According to r²SCAN, the (0 0 1) Ir<sub>2</sub>TbP surface (P2<sub>1</sub>/c, No. 14) has an electron work function of 2.58 eV. At the r²SCAN level, the (1 0 0) GaPd<sub>2</sub>Si surface (P2<sub>1</sub>, No. 4) shows an electron work function of 4.50 eV. At the r²SCAN level, the (0001) Cd<sub>2</sub>Ti<sub>2</sub>N surface (P-3m1, No. 164) shows an electron work function of 4.56 eV. According to r²SCAN, the (1 0 5) α-MoB surface has an electron work function of 4.95 eV. At the r2SCAN+rVV10 level, the (0 1 0) BiSn<sub>2</sub>In surface (Pmmn, No. 59) shows an electron work function of 4.10 eV. According to r²SCAN, the (10-11) surface of Ta9N4 (R-3m) has an electron work function of 4.22 eV. At the r2SCAN+rVV10 level, the (0001) Pt<sub>5</sub>Ge surface (P-3m1, No. 164) shows an electron work function of 5.36 eV. At the r²SCAN level, the (1 0 1) Pd<sub>4</sub>Li surface (I4/m, No. 87) shows an electron work function of 4.15 eV.